First-principles data

Sb_{Nb} (site 3 of 4) in Ta₃Nb₄CN₆ [I4mm] (12.5% Sb-doped) was studied in MS-PBEl, where its N(E) within ~0.4 eV of E_F equals 0.406 states/eV per atom. Within r²SCAN, the (100) surface plane of AgIn₈ [I4/mmm] (d_slab = 4.9 Å) (remark: doubtful) is found to have a N(E) within ~0.2 eV of E_F of 0.725 states/eV per atom. Zn_{Tl} (6-fold site) in Cs₂Tl₃Br₅ [C2/m] (1-in-9 replacement) was studied in r²SCAN+rVV10, where its cell spin magnetic moment equals 1 Bohr magnetons and its maximum local spin moment equals 0.131 Bohr magnetons. The (100) surface plane of YPd₂Au₈ [C2/m] (d_slab = 14.4 Å) was studied in GGA-PBEsol, where its surface energy per unit area equals 1.34 J m⁻². Within GGA-PBEsol, v_{Cu}× (next to 3 Ag and 9 Cu) in Ag₃Cu₂Al₃ [P3m1] (32-atom host supercell) is found to have a N(E) within ~0.4 eV of E_F of 0.299 states/eV per atom. V_{Mn}× in CrMn₂Ga [Fm3̄m] (32-atom supercell, elemental reference states) was studied in r²SCAN (remark: doubtful), where its defect formation energy equals -3.13 eV. Within optB88-vdW, the (10-10) surface of CaMg6Y2 [P6/mmm] (15.6 Å film) is found to have a workfunction of 3.84 eV. As_{Sn} (site 1 of 4) in Sn₂Si₃ [Cm] (1-in-12 replacement) was studied in r²SCAN, where its N(E) within ~0.4 eV of E_F equals 0.182 states/eV per atom. S_{O} in a sheet of LaOAt (1-in-8 replacement) was studied in HSE12, where its computed max. energy gap near E_F equals 4.484 eV and its computed energy separation between the highest filled and lowest empty states equals 4.484 eV. Ni₂Si₃ [P4̄c2] was studied in GGA-PBEsol, where its N(E) within ~0.4 eV of E_F equals 0.388 states/eV per atom. Within HSE, the (110) surface of Y4Au3Zn [P4/mmm] (7.5 Å film) (remark: doubtful: it includes the strain energy of another functional's geometry) is found to have a surface energy per unit area of 1.11 J m⁻². Gaᵢ× in Mg₂HfGa₅ [P1̄] (32-atom supercell, elemental reference states) was studied in HSE (remark: doubtful: it includes the strain energy of another functional's geometry), where its defect formation energy equals 1.40 eV. Within HSE, the (112̄0) surface plane of Co₂Ni₂InSb [P6̄m2] (d_slab = 6.4 Å) (remark: not the ground state; doubtful: it includes the strain energy of another functional's geometry) is found to have a surface energy per unit area of 0.89 J m⁻². Within DFT-LDA, HfRhSi [Pnma] is found to have a N(E) within ~0.4 eV of E_F of 0.618 states/eV per atom. Within mBEEF, the (100) surface of HfCoSi [I4/mmm] (9.2 Å film) is found to have a workfunction of 4.21 eV. Within r²SCAN+D3(BJ)-ATM, the (010) surface plane of double perovskite Sr₂YTaO₆ (d_slab = 11.7 Å) is found to have an E_vac − E_CBM of 1.82 eV. Within HSE03, the (001) surface plane of Ca₄O₃F₂ [C2/m] (d_slab = 14.3 Å) is found to have a computed bandgap of 4.93 eV. The (100) surface plane of GeSi₅ [Pmn2₁] (7.7 Å film with H-terminated surfaces) was studied in MS0, where its E_vac − E_CBM equals 3.23 eV. The (101̄0) surface plane of RbNiBr₃ [P6₃/mmc] (d_slab = 12.5 Å) was studied in HSE (remark: not the ground state), where its magnetization M equals 0.40 μ_B/atom. Within HSE06+D3, an isolated sheet of MgAu₂F₈ [C2/m] (2 monolayers) is found to have a cleavage energy of 0.28 J m⁻². Within r²SCAN+rVV10, an isolated sheet of FeTa₂S₆ [C2/m] (1-layer slab) is found to have a mean nearest-neighbor separation of 2.351 Å, a thickness between the outermost atoms of 3.608 Å, a unit-cell edge length a of 3.287 Å and a lattice parameter b of 17.59 Å. Within r²SCAN+SOC, the (11-20) surface of ZrAuIn [P63mc] (9.1 Å film) is found to have a workfunction of 4.43 eV. The (101) surface plane of Ba₄CaZn [P4/mmm] (d_slab = 8.0 Å) was studied in vdW-DF2 (remark: doubtful: it includes the strain energy of another functional's geometry), where its surface energy per unit area equals 0.41 J m⁻². A neutral Pb vacancy (site 1 of 3) in Pb5SnSe6 [P-3m1] (36-atom cell) was studied in r²SCAN, where its computed energy separation between the highest filled and lowest empty states equals 0.000 eV.